Simulation summary

Q: What does PBEsol on HSE06 geometries give for Ag incorporated on the Al sublattice in 2H-AlN (charge -1, spin 1/2, about C3v symmetry, nucleus: N with 4 Al at 1.88 to 1.91 Å, 2.9 Å from the atom with the most spin, mean of 3 alike)?
A: The isotropic hyperfine parameter A_iso of ¹⁴N is 2.15 MHz, the ¹⁴N dipolar HFCC A_dip (A∥ = A_iso + 2A_dip) is 1.15 MHz, the ¹⁴N quadrupole coupling constant e²qQ/h is 0.08 MHz and the N↑ − N↓ in the atom's Voronoi cell is 0.021 electrons.

Task: estimate the HSE06 result for W at an interstitial site in hexagonal GaN (charge +2, spin 1, about Cs symmetry, nucleus: N with 4 Ga at 1.99 to 2.00 Å and 1 W at 2.54 Å, 2.54 Å from the atom with the most spin).
Answer: isotropic hyperfine parameter A_iso of ¹⁴N 13.8 MHz, ¹⁴N dipolar HFCC A_dip (A∥ = A_iso + 2A_dip) 0.96 MHz, ¹⁴N quadrupole coupling constant e²qQ/h 0.30 MHz, η 0.24, N↑ − N↓ in the atom's Voronoi cell 0.070 electrons and s-orbital spin population in the atom's PAW sphere 0.009 electrons

Task: estimate the DD-PBE0 on HSE06 geometries result for N on O's site next to interstitial F in monoclinic ZrO2 (P21/c) (charge -1, spin 1/2, on the O site with 3 Zr at a mean 2.09 Å, about C1 symmetry, nucleus: N with 3 Zr at 2.12 to 2.18 Å and 1 F at 2.16 Å, part of the defect and with the most spin) (remark: this charge is never the stable one).
Answer: isotropic hyperfine parameter A_iso of ¹⁴N 24.3 MHz, ¹⁴N dipolar HFCC A_dip (A∥ = A_iso + 2A_dip) 37.0 MHz, ¹⁴N quadrupole coupling constant e²qQ/h 5.28 MHz and N↑ − N↓ in the atom's Voronoi cell 0.791 electrons

Task: estimate the PBEsol on HSE06 geometries result for the Al-N pair (Al_La–N_O) in hexagonal La2O3 (charge +2, spin 1/2, on the O site with 4 La at a mean 2.39 Å, about C1 symmetry, nucleus: N with 1 O at 1.37 Å, 1 Al at 1.94 Å and 2 La at 2.65 to 2.88 Å, part of the defect and with the most spin).
Answer: isotropic hyperfine parameter A_iso of ¹⁴N 17.1 MHz, ¹⁴N dipolar HFCC A_dip (A∥ = A_iso + 2A_dip) 30.0 MHz, ¹⁴N quadrupole coupling constant e²qQ/h -5.65 MHz and N↑ − N↓ in the atom's Voronoi cell 0.612 electrons